Computed values

With PBEsol ΔSCF on r2SCAN geometries, we obtain for the (Nb_Hf–La_Hf) defect complex in monoclinic hafnium dioxide [P21/c] (charge 0, atom: O with 1 Nb at 1.95 Å and 2 Hf at 2.13 to 2.18 Å, 1.9 Å from the defect) (remark: such values missed their lab check) a ΔEB(O 1s) relative to the same site in the perfect lattice of 0.37 eV and an O 1s core-level binding energy shift relative to the average over O sites in the perfect crystal of 0.13 eV.
Calculations on an O atom (neighbours Ga at 1.82 Å (which has 4 O), Zn at 1.92 Å (4 O), In at 2.10 Å (4 O); 2.59 Å from the defect) at an O vacancy with one H 2.1 Å away (charge -1; as H on metal; the missing O was bonded to 2 In, 1 Ga and 1 Zn; the metals nearest to the vacant site are In at 1.3 Å, In at 2.1 Å, Ga at 2.3 Å, Zn at 2.7 Å and Ga at 3.4 Å) in melt-quenched amorphous InGaZnO4 (quench rate 3 K/ps) with LAK ΔSCF on r2SCAN geometries (remark: not checked against measurements; a learned potential made the glass; metals trap two of the electrons, and in HSE06 such forms are almost never as stable as charge +1; without the cell's charged background, about 0.2 eV higher per unit of positive charge) yield a XPS chemical shift ΔEb of the O 1s level relative to its mean in the defect-free film of -0.33 eV.
Calculations on an O atom (bonded to 1 Nb at 1.80 Å and 1 Ru at 2.05 Å with an angle of 98°; bonded to the added Nb; 2.1 Å into the amorphous SiO2 from the electrode's outer plane) at Nb on Si's site (2.5 Å into the amorphous SiO2 from the electrode's outer plane) in a stack of Ru(0001)–amorphous SiO2–Ru(0001) junction with O added at an areal density of 1.1 nm⁻² with PBEsol ΔSCF on r2SCAN geometries (remark: atoms' shifts narrowly missed their lab check; one small model of the interface; the shift's zero is unsure by a few tenths of an eV) yield a shift in the oxygen 1s core-electron binding energy from its mean between 3 and 5.5 Å from the metal in defect-free amorphous SiO2 of -2.02 eV, an initial-state O 1s binding-energy shift with respect to the mean peak position 3–5.5 Å from the metal in amorphous SiO2 without the defect of 0.31 eV and a screening part of the O 1s XPS chemical shift, measured from the mean line position 3–5.5 Å away from the metal in amorphous SiO2 with the defect absent of -2.33 eV.
Calculations on Pb_Mg in magnesia (charge 0, atom: O with 5 Mg at 1.95 to 2.16 Å and 1 Pb at 2.34 Å, 2.3 Å from the defect) with PBEsol ΔSCF on r2SCAN geometries (remark: such values missed their lab check) yield an O 1s core-level shift relative to the perfect crystal of -0.51 eV.